Computed values

formula	system	functional	remark	result
reaction Ni(CH2CHCH2)(Cp)* → Ni(CH2CHCH2)* + (Cp)* on Ni/Si-terminated NiSi(111) precovered with 2.6 N(CH3)2 per nm²	1.16 nm² of surface per periodic cell	RPBE//rev-vdW-DF2	the layer rearranges into a higher form than its reference, and a lower one may exist; the barrier may be too high, as the path starts above the reactants' lowest state; the reactant is unbound in this method, so this means little	forward barrier Ea,fwd, referenced to the adsorbed reactant 0.74 eV
the reaction CHCHCCHC* → CHCCHC* + CH* on Ir(100)	-	optB88-vdW//rev-vdW-DF2	the same calculation in rev-vdW-DF2 missed its lab check	forward barrier Ea,fwd, referenced to the adsorbed reactant 1.30 eV
the reaction SiH3CH3* → SiH2CH3* + H* on Si-terminated CoSi2(111) precovered with 16.1 Si per nm²	1.12 nm² cell	RPBE//rev-vdW-DF2	the reactant is unbound in this method, so this means little	forward barrier Ea,fwd, referenced to the adsorbed reactant 0.75 eV
reaction (CH3)2NNH2* → N(CH3)2* + NH2* on Rh(111) precovered with 1.9 (MeCp) per nm²	1.57 nm² of surface per periodic cell	r2SCAN+rVV10//rev-vdW-DF2	the same calculation in rev-vdW-DF2 missed its lab check on clean surfaces' barriers; the slab's lower magnetic state isn't used	forward barrier Ea,fwd, referenced to the adsorbed reactant 0.40 eV
CH2C* dissociation into CHC* and H* on Al-terminated Al3Ti(110) with 10.7 preadsorbed C atoms per nm²	1.4 nm² of surface per periodic cell	rev-vdW-DF2	this method missed its lab check on clean surfaces' barriers; the surface itself rearranges; the layer rearranges into a lower form than its reference; the layer has a lower arrangement that the search missed; counts from the reactant's rearranged layer; may include a further rebuilding of the surface	forward barrier Ea,fwd, referenced to the adsorbed reactant 0.62 eV
reaction SiF4* → SiF3* + F* on Si-terminated PtSi(011) (axes b < a < c) precovered with 10.1 Si per nm²	1.58 nm² of surface per periodic cell	r2SCAN+rVV10//rev-vdW-DF2	the same calculation in rev-vdW-DF2 missed its lab check on clean surfaces' barriers	forward barrier Ea,fwd, referenced to the adsorbed reactant 0.87 eV; ETS − E(separately adsorbed products) 1.58 eV; apparent activation energy relative to the gas-phase reactant 0.58 eV
HCl* → Cl* + H* on Si-terminated NbSi2(10-12) with 3.9 SiCl/nm² precoverage	1.53 nm² of surface per periodic cell	optB88-vdW//rev-vdW-DF2	the same calculation in rev-vdW-DF2 missed its lab check on clean surfaces' barriers	forward barrier Ea,fwd, referenced to the adsorbed reactant 0.30 eV; ETS − E(separately adsorbed products) 1.10 eV; apparent activation energy relative to the gas-phase reactant -0.04 eV
reaction SiH3N(CH3)2* → N(CH3)2* + SiH3* on Si-terminated C54-TiSi2(111) precovered with 3.9 (Cp) per nm²	1.82 nm² of surface per periodic cell	rev-vdW-DF2	this method missed its lab check on clean surfaces' barriers; it may split as it lands; the layer has a lower arrangement that the search missed; the surface itself rearranges; the layer rearranges into a higher form than its reference, and a lower one may exist; getting through the layer probably has a higher barrier	forward barrier Ea,fwd, referenced to the adsorbed reactant 1.10 eV